Calculated properties

Compound & Case & Theory & Remark & W 4f7/2 BE (vs. EF, one-point calibration to experiment) [eV] & W 4f7/2 binding energy shift relative to the substrate peak [eV] & Initial-state W 4f7/2 chemical shift referenced to the substrate signal [eV] & W 4f7/2 final-state shift vs. the substrate line [eV] \\
\hline
p(2×1)-O/W(110) (0.5 ML, threefold hollow) & surface W atom (bonded to 2 O and 10 W, and to N of the adsorbate; 1.1 Å below the adsorbate-free surface's top heavy atom) beside the adsorbed product of the step N2H4 → NHNH2* + H* (N2H4 dissociates at a bond to H), surface coverage 0.88 nm⁻² & r2SCAN ΔSCF on r2SCAN+rVV10 geometries & its lab check passed, but had no case like this; the product may have lower forms & 31.84 & 0.44 & 0.53 & -0.09 \\